{"formula": "a free-standing (100) film of 6 cation layers cut from monoclinic (P21/c) ZrO2", "case": "with 2 H2O taken up on each face per 28 Å² cell", "xc": "one-shot HSE06 on r²SCAN+rVV10 orbitals and geometries", "remark": "not checked against measurements; sensitive to the arrangement of H; the k-mesh can miss a band edge", "ionization energy averaged over both surfaces [eV]": 7.55, "average electron affinity (EA) of the top and bottom surfaces [eV]": 2.08, "calculated energy band gap (counting any surface states) [eV]": 5.5}
{"formula": "a free-standing (100) film of 4 cation layers cut from polar orthorhombic (Pca21) HfO2", "case": "polar axis c, bare", "xc": "one-shot HSE06 on r²SCAN+rVV10 orbitals and geometries", "remark": "not checked against measurements; the k-mesh can miss a band edge", "ionization energy averaged over both surfaces [eV]": 8.43, "average electron affinity (EA) of the top and bottom surfaces [eV]": 2.83, "calculated energy band gap (counting any surface states) [eV]": 5.6}
{"formula": "a free-standing (001) film of 6 cation layers cut from polar orthorhombic (Pca21) Hf0.5Zr0.5O2", "case": "polar axis c, Hf and Zr in alternate planes, with 1 × (OH⁻ added on the positive face and H⁺ added on the negative face) per 26 Å² cell", "xc": "HSE06 on r²SCAN+rVV10 geometries", "remark": "this method missed its lab check; sensitive to the arrangement of H; the k-mesh can miss a band edge", "bulk-based ionization potential (IP) of the positive polar face [eV]": 7.57, "ionization energy from the bulk VBM at the negative polar surface [eV]": 7.38}